RhGe (Pnma), r2SCAN structure, axes b < a < c | HSE | product ρλ of resistivity and mean free path (constant mean free path, along a): 34.3 ×10⁻¹⁶ Ω m² | product ρλ of resistivity and mean free path (constant mean free path, along b): 7.68 ×10⁻¹⁶ Ω m² | product ρλ of resistivity and mean free path (constant mean free path, along c): 18.4 ×10⁻¹⁶ Ω m² | product ρλ of resistivity and mean free path (constant mean free path, from the conductivity's mean over directions): 14.0 ×10⁻¹⁶ Ω m²
In9 Ni13 (C2/m, No. 12), r²SCAN geometry, b < c < a setting | r²SCAN | product ρλ of resistivity and mean free path (constant mean free path, from the conductivity's mean over directions): 17.1 ×10⁻¹⁶ Ω m²
Bi2 S6 Ta3 (P6₃/mcm, No. 193), r²SCAN geometry | HSE | product ρλ of resistivity and mean free path (constant mean free path, along a): 30.4 ×10⁻¹⁶ Ω m² | product ρλ of resistivity and mean free path (constant mean free path, along c): 52.6 ×10⁻¹⁶ Ω m² | product ρλ of resistivity and mean free path (constant mean free path, from the conductivity's mean over directions): 35.4 ×10⁻¹⁶ Ω m²
Cu2 Hf1 In1 (Fm3̄m, No. 225), r²SCAN geometry | HSE | product ρλ of resistivity and mean free path (constant mean free path): 12.7 ×10⁻¹⁶ Ω m²